We ran HSE on Cu3InTiSe4 (copper indium titanium selenide) [P-43m, #215] and found that its density is 4.962 g/cm³, its mean distance to the nearest neighbour is 2.485 Å, its lattice constant a is 6.073 Å and its mean distance from Cu to its 4 nearest neighbours is 2.553 Å. We ran HSE on Sc3InGa2Al4N10 [C2] and found that its density is 4.348 g/cm³, its mean distance to the nearest neighbour is 1.969 Å, its lattice constant a is 4.583 Å, its lattice constant b is 23.17 Å, its lattice constant c is 4.582 Å and its β of the conventional cell is 90.05 °. When ordered Sc2PSe0.75S0.25 [Fmm2, #42] is calculated with r²SCAN, the density is 4.050 g/cm³, the mean distance to the nearest neighbour is 2.606 Å, the lattice constant a is 7.555 Å, the lattice constant b is 10.68 Å, the lattice constant c is 15.29 Å and the mean distance from Se to its 6 nearest neighbours is 2.766 Å. When HfZrSi4C6 [Cm] is calculated with HSE, the density is 5.241 g/cm³, the mean distance to the nearest neighbour is 1.925 Å, the lattice constant a is 5.562 Å, the lattice constant b is 9.879 Å, the lattice constant c is 5.562 Å and the β of the conventional cell is 109.7 °. We ran r²SCAN on Ga3SiCPN2 [Pm, #6] and found that its density is 4.947 g/cm³, its mean distance to the nearest neighbour is 1.956 Å, its lattice constant a is 5.407 Å, its lattice constant b is 3.314 Å, its lattice constant c is 5.774 Å and its β of the conventional cell is 90.71 °. When FeMnPtPd2Ni3 [Pm] is calculated with r²SCAN, the density is 10.99 g/cm³, the mean distance to the nearest neighbour is 2.579 Å, the lattice constant a is 4.590 Å, the lattice constant b is 2.696 Å, the lattice constant c is 8.652 Å and the β of the conventional cell is 101.3 °. We ran r²SCAN on TaNbS5 (tantalum niobium sulfide) [C2, #5] and found that its density is 4.615 g/cm³, its mean distance to the nearest neighbour is 2.287 Å, its lattice constant a is 15.19 Å, its lattice constant b is 6.296 Å, its lattice constant c is 6.811 Å and its β of the conventional cell is 106.4 °. We ran GGA-PBEsol on ordered Hf1.5Zr0.5CrMn3 [R3m, #160] and found that its density is 10.58 g/cm³, its mean distance to the nearest neighbour is 2.545 Å, its lattice constant a is 4.973 Å, its lattice constant c is 23.31 Å, its mean distance from Zr to its 16 nearest neighbours is 2.909 Å and its mean distance from Hf to its 16 nearest neighbours is 2.905 Å. When Eu3BaH4Cl4 [I4mm, #107] is calculated with GGA-PBEsol, the density is 5.464 g/cm³, the mean distance to the nearest neighbour is 2.610 Å, the lattice constant a is 5.721 Å, the lattice constant c is 13.72 Å, the mean distance from Eu to its 4 nearest neighbours is 2.415 Å and the mean distance from Ba to its 4 nearest neighbours is 2.585 Å. We ran GGA-PBEsol on La2Ni2FeRuAl4 [P-4m2] and found that its density is 6.235 g/cm³, its mean distance to the nearest neighbour is 2.585 Å, its mean distance from Ru to its 4 nearest neighbours is 2.452 Å and its mean distance from Fe to its 4 nearest neighbours is 2.452 Å. When α-Sr3P2O8 [R-3m] is calculated with r²SCAN, the density is 4.518 g/cm³, the mean distance to the nearest neighbour is 1.758 Å, the lattice constant a is 5.394 Å, the lattice constant c is 19.82 Å and the mean distance from P to its 4 nearest neighbours is 1.542 Å. Experimentally, Sr3P2O8 (R-3m) has a density of 4.53 g/cm³ (trigonal) and a = 5.39, c = 19.79 Å. When intermetallic Ti2CoIrRh2 [P2/c, #13] is calculated with GGA-PBEsol, the density is 11.31 g/cm³, the mean distance to the nearest neighbour is 2.583 Å, the lattice constant a is 5.327 Å, the lattice constant b is 7.612 Å, the lattice constant c is 8.297 Å and the β of the conventional cell is 105.2 °. When Zn3Mg2S3O2 [P1, #1] is calculated with HSE, the density is 3.721 g/cm³, the mean distance to the nearest neighbour is 2.098 Å, the lattice constant a is 5.128 Å, the lattice constant b is 6.209 Å, the lattice constant c is 6.251 Å and the mean distance from O to its 4 nearest neighbours is 2.011 Å. We ran r²SCAN on ordered Ba0.5Sr0.5Ag4Zn [P-6m2, #187] and found that its density is 7.801 g/cm³, its mean distance to the nearest neighbour is 2.853 Å, its lattice constant a is 5.834 Å, its lattice constant c is 8.801 Å, its mean distance from Sr to its 18 nearest neighbours is 3.551 Å and its mean distance from Ba to its 18 nearest neighbours is 3.567 Å. We ran HSE06+D3 on ordered Si0.5Ge0.5SSe [P21, #4] and found that its density is 3.305 g/cm³, its mean distance to the nearest neighbour is 2.194 Å, its lattice constant a is 6.271 Å, its lattice constant b is 7.964 Å, its lattice constant c is 6.783 Å and its β of the conventional cell is 106.8 °. When intermetallic Fe4NiPt5Cu2 [I4/mmm, #139] is calculated with GGA-PBEsol, the density is 14.78 g/cm³, the mean distance to the nearest neighbour is 2.607 Å, the lattice constant a is 3.784 Å, the lattice constant c is 21.73 Å, the mean distance from Ni to its 12 nearest neighbours is 2.616 Å and the mean distance from Pt to its 12 nearest neighbours is 2.642 Å. We ran r²SCAN on intermetallic Ta5MoIr6 [Pm, #6] and found that its density is 18.93 g/cm³, its mean distance to the nearest neighbour is 2.758 Å, its lattice constant a is 4.827 Å, its lattice constant b is 2.841 Å, its lattice constant c is 13.78 Å and its β of the conventional cell is 91.23 °. We ran HSE on Ba2SrLu4O9 [R3] and found that its density is 7.822 g/cm³, its mean distance to the nearest neighbour is 2.263 Å, its lattice constant a is 5.968 Å, its lattice constant c is 24.90 Å, its mean distance from Ba to its 3 nearest neighbours is 2.673 Å and its mean distance from Sr to its 3 nearest neighbours is 2.509 Å. We ran r²SCAN on intermetallic Mo2MnV2Co [C2/m, #12] and found that its density is 8.712 g/cm³, its mean distance to the nearest neighbour is 2.490 Å, its lattice constant a is 8.119 Å, its lattice constant b is 4.768 Å, its lattice constant c is 4.945 Å and its β of the conventional cell is 125.7 °. We ran HSE on Cs2CuAs (cesium copper arsenide) [Cmcm, #63] and found that its density is 4.728 g/cm³, its mean distance to the nearest neighbour is 2.993 Å, its lattice constant a is 11.27 Å, its lattice constant b is 7.741 Å, its lattice constant c is 6.510 Å and its mean distance from Cu to its 2 nearest neighbours is 2.347 Å. When Be6CdHgS8 [F-43m] is calculated with HSE, the density is 3.837 g/cm³, the mean distance to the nearest neighbour is 2.193 Å, the lattice constant a is 10.26 Å, the mean distance from Hg to its 4 nearest neighbours is 2.450 Å and the mean distance from Cd to its 4 nearest neighbours is 2.437 Å. We ran r²SCAN on Pd3NiSi3Ge [Pm] and found that its density is 7.689 g/cm³, its mean distance to the nearest neighbour is 2.388 Å, its lattice constant a is 5.530 Å, its lattice constant b is 3.447 Å, its lattice constant c is 6.059 Å and its β of the conventional cell is 90.04 °. When Fe5IrCo8 [Amm2] is calculated with r²SCAN, the density is 9.724 g/cm³, the mean distance to the nearest neighbour is 2.465 Å, the lattice constant a is 3.572 Å, the lattice constant b is 3.574 Å, the lattice constant c is 25.23 Å and the mean distance from Ir to its 12 nearest neighbours is 2.610 Å. When CaNi2Pd2Ga6 [Amm2] is calculated with r²SCAN, the density is 7.558 g/cm³, the mean distance to the nearest neighbour is 2.525 Å, the lattice constant a is 3.906 Å, the lattice constant b is 7.140 Å, the lattice constant c is 12.43 Å and the mean distance from Pd to its 8 nearest neighbours is 2.629 Å.